When the α-Sn (111) surface in #227 (H-terminated 15.1 Å slab) is calculated with PBEsol, the work function Φ is 4.51 eV.

When the (110) surface of In in Im-3m (13.5 Å film) is calculated with RPBE, the work function Φ is 3.68 eV. When In (I4/mmm) is measured, the work function is 4.2 eV.